NiPd₂Ta(112) surface in I4/mmm, NSP calculation by r²SCAN -> surface energy per unit area 2.15 J m⁻²
Ba2Ga in Pnma, (100) surface by r2SCAN+rVV10 -> surface energy per unit area 0.52 J m⁻²
N₆Pb₄Zr₉(0001) surface in R3̄m by r²SCAN -> surface energy per unit area 0.10 J m⁻²
Cs2AuH2 in R-3m, (0001) surface by r2SCAN+rVV10 -> surface energy per unit area 0.11 J m⁻²
TiV7C8 in Fm-3m, (100) surface by r²SCAN -> surface energy per unit area 1.35 J m⁻²
NiAs-type BiNi(112̄3) surface, NSP calculation by r²SCAN -> surface energy per unit area 0.79 J m⁻²
HgPb₃(331) surface in Pm3̄m by r²SCAN -> surface energy per unit area 0.36 J m⁻²
Al₄RaRh(010) surface in Cmcm by r²SCAN (remark: perhaps lowered by a distortion) -> surface energy per unit area 0.29 J m⁻²
Cs₂Ge₅La₃Se₇Y₃(001) surface in P1 by r²SCAN -> surface energy per unit area 0.22 J m⁻²
Fe₂Mn₄V₅(102) surface in I4/mmm by r²SCAN -> surface energy per unit area 2.50 J m⁻²
Be₃Te₄Zn(310) surface in P4̄3m by r²SCAN (remark: perhaps lowered by a distortion) -> surface energy per unit area 0.60 J m⁻²
Gd₃InO₆(0001) surface in R3̄ by r²SCAN (remark: may be polar) -> surface energy per unit area 1.36 J m⁻²
BiO₈TaTh₂(001) surface in I4̄2m by r²SCAN -> surface energy per unit area 1.10 J m⁻²
ZrVGe in P4/nmm, (111) surface by r²SCAN -> surface energy per unit area 1.97 J m⁻²
Ga₆Os₄SiZn(121̄) surface in P2 by r²SCAN (remark: may be polar) -> surface energy per unit area 1.79 J m⁻²
RhPO4 in Pnma, (010) surface by r²SCAN -> surface energy per unit area 0.75 J m⁻²